Simulation summary

Al2Zr4C5 (P-3m1, no. 164) | r2SCAN | theoretical density: 5.75 g/cm³ | ΔE vs. competing phases: 64 meV/atom | atomisation energy per atom: 6.93 eV/atom | D(E_F): 0.29 per eV per atom
Mn2O3 (C2/c, no. 15) | r²SCAN+U+rVV10 | theoretical density: 5.07 g/cm³ [experimental value: Mn2O3 (phase not stated): density = 4940 kg/m³]
Pd6La2Ge (Fm-3m, no. 225) | r2SCAN | theoretical density: 9.45 g/cm³ | ΔE vs. competing phases: 25 meV/atom | atomisation energy per atom: 4.86 eV/atom | D(E_F): 0.23 per eV per atom
rutile-type NiF2 | r²SCAN+U | theoretical density: 4.81 g/cm³ [experimental value: density = 4.815 g/cm³ (rutile, 300 K, X-ray density)]
GaCuCs2Cl6 (Fm-3m, no. 225) | r²SCAN+rVV10 | theoretical density: 4.16 g/cm³ | ΔE vs. competing phases: 58 meV/atom | atomisation energy per atom: 3.31 eV/atom
FeSr2O3 (Immm, no. 71) | r²SCAN+U+rVV10 | theoretical density: 5.21 g/cm³ | ΔE vs. competing phases: 5 meV/atom
C4N3Cl3O2 (Pmm2, no. 25) | r²SCAN+D4 | theoretical density: 1.67 g/cm³ | ΔE vs. competing phases: 348 meV/atom
Pt4Ho (I4/m, no. 87) | r2SCAN | theoretical density: 18.51 g/cm³ | D(E_F): 0.571 per eV per atom